Computed values

bismuth telluroiodide (space group P63mc), two-dimensional (2D) nanosheet, number of layers: 4
functional: rVV10
harmonic average of the effective mass of holes over crystal directions: 0.929 m_0

Cu2OSe (space group P-4m2), neutral Se interstitial, 32-atom cell, from the pure elements
functional: SevenNet-0 (machine-learned potential)
formation energy E_f: 0.69 eV

CaMgCdS3 (space group P-62m)
functional: PET-OMat-S (machine-learned potential)
elastic constant C11: 101.9 GPa
elastic constant C12: 43.12 GPa
elastic constant C13: 16.25 GPa
elastic constant C33: 121.7 GPa
elastic constant C44: -12.96 GPa
maximum phonon frequency at Γ (simulation cell): 294.0 cm-1

Ta2BP (space group R-3m), C_i (q = 0), 28-atom supercell, referenced to the pure elements
functional: MACE-MPA-0 (machine-learned potential)
formation energy E_f: 2.37 eV

(0 1 0) K4HfCS6 surface (space group Imm2), t_film = 17.0 Å
functional: r2SCAN
surface energy γ: 0.25 J/m²

MoSeTe (space group P63mc), sheet, 1 layer
functional: rev-vdW-DF2
formation energy per atom: -0.36 eV atom⁻¹

(0 0 1) Hf2ZrC3 surface (space group Immm), t_film = 19.6 Å
functional: PBEsol
DOS within ~0.2 eV of E_F: 0.279 states/eV per atom

SnGe3Si2N8 (space group Pm), Al_Ge (site 3 of 3), sublattice concentration 1/6
functional: PBEsol
a: 7.925 angstrom
lattice constant b: 3.072 angstrom
c-axis lattice parameter: 8.058 angstrom
mean distance between the dopant and its 4 nearest neighbours: 1.859 angstrom
relative change in volume per atom: 0.471 %